Calculated properties

| formula | space group | system | method | WF [eV] |
|---|---|---|---|---|
| (010) monoclinic FeGaPt₃ surface | C2/c | slab thickness = 7.2 Å | HSEsol | 5.1 |